WC run on orthorhombic Tl2InCl3 (space group Cmmm) finished: formation energy = -1.0 eV atom⁻¹
PBE+D3(BJ) run on tetragonal P2OSe2 (space group P4/nmm) finished: formation energy = -0.1 eV atom⁻¹